Task: estimate the r2SCAN result for La₂AgZn₆ [Fm-3m, #225].
Answer: volume 20.5 A^3/atom

Q: What does r2SCAN+rVV10 give for C₁₀H₈AuCl₂N₃O₃ [C2/c, #15]?
A: The Au 5d electron count per atom (filled states) is 8.9, the mean energy of the filled gold 5d states measured from the valence band edge is -4.81 eV, the C 2p electron count per atom (filled states) is 2.6, the mean energy of the filled carbon 2p states measured from the valence band edge is -5.34 eV, the O 2p electron count per atom (filled states) is 4.5 and the mean energy of the filled oxygen 2p states measured from the valence band edge is -2.89 eV.

Task: estimate the r2SCAN+rVV10 shifted to the HSE06 gap result for C₂H₆CsF₂Ga [C2/c, #15].
Answer: refractive index at 589 nm in a direction 32° from the a axis 1.53, refractive index along the b axis at 589 nm 1.54 and refractive index n for 589 nm light polarised at 54° to the c axis 1.58

Q: What does r2SCAN+U give for Sr₂CoSbO₆ [P2₁/c, #14]?
A: The Co quadrupolar coupling constant CQ (absolute value) is 140 MHz, the highest-frequency Co NQR line is 29.9 MHz, the electric field gradient Vzz at Sb is 7.81 ×10²¹ V/m², the (Vxx − Vyy)/Vzz at the Sb site is 0.06, the Sb quadrupolar coupling constant CQ (absolute value) is 103 MHz and the highest-frequency Sb NQR line is 30.7 MHz.